rev-vdW-DF2 gives CH3CHCH2 adsorbed at the Ni-terminated (100) face of δ-Ni2Si, with axes b < a < c a zero-point energy change on adsorption of 0.05 eV, a net Bader charge on the adsorbate of -0.07 e, a work function change on adsorption (one adsorbate per 1.05 nm²) of -0.44 eV and a highest harmonic wavenumber of the adsorbate of 3109 cm-1.

B3LYP-D4/C-PCM gives the intermediate in the aqueous cleavage of the Ge-O bond of GeH2(GeH3)-OH (a cluster model of germanium) by HF with H3O⁺ (3 further explicit waters, etchant at 1 mol/L, its parts already together, associative path; at this point: adduct) a Ge-O distance (bond to the leaving group) of 2.420 Å, a Ge-F distance (new bond) of 1.909 Å and an angle between the new bond and the bond to the leaving group of 175 degrees.

HSE06 on r2SCAN geometries predicts that a Ga atom (bonded to 4 O; 3.44 Å from the defect) at an O vacancy holding one H (charge -1; as H on metal; the missing O was bonded to 2 In and 1 Zn; nearest metals In at 1.8 Å, In at 1.8 Å, Zn at 2.0 Å, Ga at 3.0 Å and Ga at 3.4 Å) in amorphous InGaZnO4 generated with a cooling rate of 3 K/ps (remark: such values missed their lab check; a learned potential made the glass; metals trap two of the electrons, and in HSE06 such forms are almost never as stable as charge +1) has a quadrupole coupling C_Q of ⁷¹Ga of -20.0 MHz.

rev-vdW-DF2//r2SCAN+rVV10 predicts that the reaction Br* + H* → HBr(g) (recombinative desorption) at the two atoms of one dimer (Si-Br and Si-H) on otherwise H-covered Si(001)-2×1 (2.36 nm² cell) (remark: not checked against measurements) has a reaction energy (to the separated products) of 2.89 eV, a reaction energy (to the adsorbed products, before desorption) of 2.55 eV and a desorption energy of the gaseous product of 0.34 eV.

HSE06+rVV10 on r2SCAN+rVV10 geometries predicts that one Cs atom on free-standing graphene with a four-atom hole (one C and its three neighbours) (remark: not checked against measurements) has a barrier to pass through the sheet from where it lands of 6.75 eV.

transition-state theory on optB88-vdW//r2SCAN+rVV10 predicts that the reaction BuNH2 → C4H10N* + H* (by N-H scission; BuNH2 = butylamine) on amorphous HfO2 with 6.7 OH/nm² (surface cell area 1.19 nm², p = 10 Pa) (remark: r2SCAN+rVV10 missed its lab check on sticking probabilities; a lower path may exist; one patch of a glass that a learned potential made; the product can fall back, so it assumes a further step that takes 1 s; with estimated vibrations) has a log10 of the net rate per site in s⁻¹, ignoring competing reactions (150 °C) of -12.1, a log10 of the net rate per site in s⁻¹, ignoring competing reactions (250 °C) of -10.4, a log10 of the net rate per site in s⁻¹, ignoring competing reactions (350 °C) of -10.9 and a log10 of the net rate per site in s⁻¹, ignoring competing reactions (450 °C) of -11.4.

ωB97M-V//r2SCAN+rVV10 predicts that the reaction Mo(C6H6)(C6H6·H)* + H2 → MoH(C6H6)* + C6H6·H2 on amorphous SiO2 with 4.1 OH per nm², carrying the product of O-H* + Mo(C6H6)2 → O-Mo(C6H6)(C6H6·H)* (in-plane cell area 1.45 nm²) (remark: not checked against measurements; one patch of a glass that a learned potential made; the precursor's own reaction is doubtful; the slab has a lower form) has a reaction energy (from the separated reactants to the adsorbed products) of 0.12 eV, a reaction energy (from the separated reactants to the separated products) of 1.43 eV and a desorption energy of the gaseous product of 1.31 eV.

ωB97X-D3(BJ) gives the post-reaction complex of the ligand exchange IrF6 + AlH(CH3)2 → IrHF5 + Al(CH3)2F in the gas phase (quartet PES) a Ir-F distance (bond that the reaction breaks) of 3.97 Å, a Ir-F Mayer bond order (bond that the reaction breaks) of 0.00, a Al-H distance (bond that the reaction breaks) of 4.32 Å, a Al-H Mayer bond order (bond that the reaction breaks) of 0.00, a Ir-H distance (bond that the reaction forms) of 1.54 Å and a Ir-H Mayer bond order (bond that the reaction forms) of 0.94.

ωB97M-V//ωB97X-D3(BJ) predicts that gaseous SnH2(NMe3) (name: dihydrido(trimethylamine)tin) has a Sn 5p share of the orbital emptied by vertical ionization of 57 %, a Sn 5s share of the orbital emptied by vertical ionization of 22 %, a H 1s share of the orbital emptied by vertical ionization of 17 % and a root-mean-square radius of the orbital emptied by vertical ionization of 1.9 Å.

transition-state theory on r2SCAN+rVV10 gives the reaction Hf(NMe2)4 → C8H23HfN4* + H* (by C-H scission; Hf(NMe2)4 = tetrakis(dimethylamido)hafnium) at a full inhibitor layer of iodoethane (bound by EtI → C2H5* + I*; 2.7 per nm²), less one molecule per cell, on bare Cu(111) (1.48 nm² cell, gas at 10 Pa) (remark: not checked against measurements; an unconfirmed saddle; assumes that the H is carried off; with estimated vibrations) a log10 of the net rate per site in s⁻¹, ignoring competing reactions (150 °C) of -1.3, a log10 of the net rate per site in s⁻¹, ignoring competing reactions (250 °C) of -2.1 and a log10 of the net rate per site in s⁻¹, ignoring competing reactions (350 °C) of -2.6.

transition-state theory on optB88-vdW//r2SCAN+rVV10 predicts that the reaction Ru(chd)(CO)3 → Ru(chd)(CO)2* + CO* (Ru(chd)(CO)3 = tricarbonyl(1,3-cyclohexadiene)ruthenium) at a full inhibitor layer of butylphosphonic acid (bound by BuPO3H2 → PC4H10O3* + ½ H2; 5.6 per nm²) on clean (100) surface of TiN (surface cell area 1.78 nm², p = 10 Pa) (remark: not checked against measurements; a surface atom is drawn up, over an unknown barrier; from a constrained structure, not a true saddle; its electronic state is in doubt; the final products' energy is unknown; with estimated vibrations) has a log10 of the net rate per site in s⁻¹, ignoring competing reactions (150 °C) of -101.8, a log10 of the net rate per site in s⁻¹, ignoring competing reactions (250 °C) of -82.9 and a log10 of the net rate per site in s⁻¹, ignoring competing reactions (350 °C) of -70.0.

r2SCAN predicts that wurtzite-type Al0.67Sc0.33N doped with beryllium on 2.08% of the cation sites and oxygen on 2.08% of the anion sites (fully relaxed, single Al31Sc16BeN47O SQS) has a static permittivity perpendicular to c (at fixed strain) of 9.43 and a static permittivity along c (at fixed strain) of 13.08.

r2SCAN with semicore states gives a Zn atom (bonded to 4 O at 1.90 to 2.04 Å) in amorphous In-Ga-Zn oxide (In:Ga:Zn = 1:3:2) (defect-free, quenched sample 7) (remark: such values missed their lab check; a learned potential made the glass) a quadrupole coupling C_Q of ⁶⁷Zn of 23.9 MHz.

B2GP-PLYP-D3(BJ)//ωB97X-D3(BJ) predicts that the gas-phase dissociative ionization e⁻ + InMe3(NMe3) → InMe2(NMe3) + CH3⁺ + 2 e⁻ (remark: not checked against measurements) has a thermochemical threshold energy at 0 K of 12.57 eV.

RPBE//rev-vdW-DF2 predicts that the surface reaction CO2(a) → CO(a) + O(a) on the Si termination of tetragonal MoSi2(112) in the presence of 12.1 preadsorbed O atoms per nm² (slab cell with a surface area of 1.24 nm²) (remark: not checked against measurements; the surface itself rearranges; the layer rearranges into a higher form than its reference, and a lower one may exist; the layer has a lower arrangement that the search missed; may include a further rebuilding of the surface) has a reaction energy (each species adsorbed separately) of -0.06 eV.

LAK on r2SCAN geometries predicts that bulk ZnO (P63mc) in which yttrium occupies 6.25% of the zinc positions (impurity density 2.6×10²¹ cm⁻³) (periodic charge-neutral doping, pristine r2SCAN lattice constants, SOC not included) (remark: the same calculation in HSE06 missed its lab check) has a Fermi level above the valence band edge of 3.182 eV, a rise of the absorption edge of 1.946 eV, an optical effective mass of the electrons of 0.579 m_e and a unscreened plasma energy of 2.51 eV.

HSE06 on r2SCAN geometries gives an O atom (bonded to 2 In and 2 Zn; 3.02 Å from the defect) at an O vacancy holding one H (charge +1; as H on metal; the missing O was bonded to 2 In and 2 Zn; nearest metals In at 1.9 Å, Zn at 1.9 Å, In at 2.4 Å, Zn at 2.4 Å and Zn at 3.7 Å) in amorphous In-Ga-Zn oxide (In:Ga:Zn = 2:1:3) (remark: such values missed their lab check; a learned potential made the glass) a quadrupole coupling C_Q of ¹⁷O of -2.70 MHz.

HSE06 on r2SCAN+rVV10 geometries predicts that zinc blende GaN co-doped with 33.3% Mg and 16.7% Ta on the cation sites (fully relaxed, single Ga24Mg16Ta8N48 SQS) (remark: not checked against measurements) has an energy relative to the wurtzite phase of 67.9 meV per formula unit.

PBEsol ΔSCF on r2SCAN+rVV10 geometries gives a surface Al atom (bonded to 5 O, and to O of the adsorbate; 1.8 Å below the adsorbate-free surface's top heavy atom) beside intact adsorbed Hf(OMe)4 on amorphous Al2O3 with 7.2 OH per nm² (coverage 0.90 per nm²) (remark: its lab check passed, but had no case like this; one small patch, and a learned potential made the glass; the surface is metastable, as it has a lower form; partly dissociated, with a bond stretched by over 18%; a bond of the surface opens) a core-level Al 2p3/2 binding-energy shift (relative to the substrate's own line) of 0.49 eV.

r2SCAN+rVV10 + harmonic transition-state theory on rescaled rev-vdW-DF2 geometries and vibrations predicts that inward diffusion of F at the Mo(110) surface (1.8 F atoms/nm², from its most stable site on the surface to that 2.15 to 4.3 Å deep) (remark: not checked against measurements) has a log10 of the rate constant in s⁻¹ (200 °C) of -55.6, a log10 of the rate constant in s⁻¹ (300 °C) of -43.8 and a log10 of the rate constant in s⁻¹ (400 °C) of -35.5.

ωB97M-V//ωB97X-D3(BJ) gives gaseous SnH3(vinyl) (name: trihydrido(vinyl)tin) (remark: not checked against measurements; the ion is at best metastable) an adiabatic electron affinity of -0.51 eV and an anion vertical detachment energy of 0.86 eV.

ωB97M-V//ωB97X-D3(BJ) gives the gas-phase ion-pair formation e⁻ + LaMe2(OH) → LaMe2⁺ + OH⁻ + e⁻ (remark: not checked against measurements) a thermochemical threshold energy at 0 K of 8.80 eV.

B2GP-PLYP-D3(BJ)//ωB97X-D3(BJ) predicts that the gas-phase dissociation Ir(thd)(CO) → Ir(thd) + CO (thd: 2,2,6,6-tetramethyl-3,5-heptanedionato) (remark: not checked against measurements) has a bond dissociation energy at 0 K of 3.27 eV.

PBE0-D3(BJ)/SMD//B3LYP-D4 predicts that Si–Ge bond cleavage in SiH(OH)2-GeH3 (a cluster model of SiGe) by HF2⁻ in aqueous solution (1 M etchant, 3 more waters treated explicitly, associative channel) (remark: this method missed its lab check) has a Gibbs energy of the product complex relative to the separated reactants (25 °C) of -79.6 kJ/mol.

PBEsol on r2SCAN geometries predicts that the model's 4 Hf atoms bonded to five O and one N in the monoclinic HfO2(001) in a stack of monoclinic HfO2(001) slab confined between the (001) faces of two TaN electrodes (remark: atoms' shifts narrowly missed their lab check; one small model of the interface; the stack has a lower, rebuilt form; the shift's zero is unsure by a few tenths of an eV; the frozen core made Hf's shifts 21% too large in test molecules) has a mean initial-state Hf 4f binding-energy shift (relative to the mean line 3 to 5.5 Å from the metal in the monoclinic HfO2(001)) of -0.21 eV, a lowest initial-state Hf 4f binding-energy shift (relative to the mean line 3 to 5.5 Å from the metal in the monoclinic HfO2(001)) of -0.41 eV and a highest initial-state Hf 4f binding-energy shift (relative to the mean line 3 to 5.5 Å from the metal in the monoclinic HfO2(001)) of 0.08 eV.

binary-encounter-Bethe (BEB) theory on Hartree-Fock orbitals with an ωB97M-V threshold gives gaseous ZnMe(SMe) (name: (methanethiolato)(methyl)zinc) (remark: not checked against measurements) an electron-impact ionization rate coefficient (Maxwellian electrons, kT = 2 eV) of 5.5e-16 m³/s, an electron-impact ionization rate coefficient (Maxwellian electrons, kT = 3 eV) of 3.7e-15 m³/s, an electron-impact ionization rate coefficient (Maxwellian electrons, kT = 5 eV) of 2.1e-14 m³/s and an electron-impact ionization rate coefficient (Maxwellian electrons, kT = 10 eV) of 9.6e-14 m³/s.

a collision-limit estimate on r2SCAN-D4//PBE0-D3(BJ) predicts that the gas-phase reaction Hf(NMe2)3(NEtMe) → Hf(NMe2)2(NEtMe) + NMe2 (remark: not checked against measurements) has a log10 of an upper bound on the high-pressure rate constant in s⁻¹ (200 °C) of -20.1, a log10 of an upper bound on the high-pressure rate constant in s⁻¹ (300 °C) of -13.1 and a log10 of an upper bound on the high-pressure rate constant in s⁻¹ (400 °C) of -8.2.

scalar-relativistic MP2 gives a free pair of neutral carbon and selenium atoms (most stable electronic state found, E = 0 for the dissociated atoms) (remark: not checked against measurements) an interaction energy (0.125 Å apart) of 9688.7 eV, an interaction energy (0.15 Å apart) of 6979.3 eV, an interaction energy (0.2 Å apart) of 3981.1 eV, an interaction energy (0.25 Å apart) of 2518.9 eV, an interaction energy (0.3 Å apart) of 1721.0 eV and an interaction energy (0.35 Å apart) of 1203.7 eV.

r2SCAN+rVV10 gives the reaction O-H* + Ru(tmm)(CO)3 → O-Ru(CO)3(tmm·H)* (Ru(tmm)(CO)3 = tricarbonyl(trimethylenemethane)ruthenium) on amorphous TiO2 with 4.1 OH/nm² (in-plane cell area 1.46 nm²) (remark: not checked against measurements; one patch of a glass that a learned potential made) a reaction energy (from the separated reactants to the adsorbed products) of -1.17 eV.

PBEsol predicts that polar orthorhombic (Pca21) Hf0.5Zr0.5O2 with Ba on 3.12% of the cation sites and compensating vacancies on 1.56% of the O sites ((001) film with εxx = εyy = -1% in the film plane, one quasirandom Zr16Hf15BaO63 supercell, monodomain, index 1 for the long axis, index 3 for the polarization direction relative to fluorite) (remark: not checked against measurements) has an elastic constant C11 of 391 GPa, an elastic constant C22 of 355 GPa, an elastic constant C33 of 366 GPa, an elastic constant C23 of 125 GPa, an elastic constant C13 of 122 GPa and an elastic constant C12 of 160 GPa.

r2SCAN with half a core hole predicts that an O atom (neighbours Zn at 1.87 Å (which has 4 O), Zn at 2.00 Å (4 O), In at 2.23 Å (5 O), In at 2.40 Å (6 O)) in amorphous In-Zn-O with In:Zn = 1:1 (no defects, quench #1, broadening = 1 eV, energy calibrated to expt. ZnO peak) (remark: such values missed their lab check; a learned potential made the glass) has an onset of the O K-edge absorption (where the cross-section reaches 0.25 Mb) of 531.64 eV, a centroid of the O K-edge absorption (over 528 to 548 eV) of 538.67 eV, a peak energy of the O K-edge absorption (1st of 3 peaks) of 534.5 eV, a peak energy of the O K-edge absorption (2nd of 3 peaks) of 536.9 eV and a peak energy of the O K-edge absorption (3rd of 3 peaks) of 543.5 eV.

r2SCAN ΔSCF on r2SCAN+rVV10 geometries predicts that a Cl atom (bonded to 3 W of the surface; one of 3 alike) of reacted Si(nPr)Cl3 (split into C3H7Si (on W) and 3 × Cl (on W)) on bare W(110) surface (adsorbed at an areal density of 0.88/nm²) (remark: its lab check passed, but had no case like this; other products may be lower) has a core-level Cl 2p3/2 binding energy (from the Fermi level, calibrated to one measured line) of 199.62 eV.